Computed values

Ti2Ag2C (R-3m) was studied in HSE12s+SOC, where its density of states N(E) averaged over approximately EF ± 0.2 eV equals 0.327 states/eV per atom. Within DFT-PBEsol, Al₅Si₃ (Cmmm) (with the lattice vectors of Ga₃Al₅) is found to have a density of states N(E) averaged over approximately EF ± 0.2 eV of 0.436 states/eV per atom. AlLaMgY (F4̄3m) was studied in DFT (r2SCAN), where its density of states N(E) averaged over approximately EF ± 0.2 eV equals 0.582 states/eV per atom, its avg. Fermi velocity vF equals 3.311 10⁵ m/s, its Hill-averaged shear modulus GH equals 33.46 GPa, its VRH Young's modulus equals 81.86 GPa, its elastic modulus C11 equals 71.19 GPa and its elastic modulus C12 equals 38.31 GPa. PScSe (I4/mmm) was studied in DFT-PBEsol (remark: doubtful: the k-mesh, or the interpolation on it, may be too coarse), where its density of states N(E) averaged over approximately EF ± 0.2 eV equals 0.135 states/eV per atom. CuNi₂Zr (I4/mmm) was studied in DFT (LDA), where its density of states N(E) averaged over approximately EF ± 0.2 eV equals 0.400 states/eV per atom and its avg. Fermi velocity vF equals 4.542 10⁵ m/s. Within r²SCAN-L, HfCuSn (P-6m2) is found to have a density of states N(E) averaged over approximately EF ± 0.2 eV of 0.387 states/eV per atom. GaGe₃Ti₂ (Amm2) ((001) in-plane biaxial strain of +2.4%) was studied in mBEEF, where its density of states N(E) averaged over approximately EF ± 0.2 eV equals 0.349 states/eV per atom and its mean in-plane stress σ∥ (positive = tensile) equals 6.908 GPa. AsGeRu₂Sr (I4mm) ((001) in-plane biaxial strain of +2%) was studied in SCAN, where its density of states N(E) averaged over approximately EF ± 0.2 eV equals 0.476 states/eV per atom.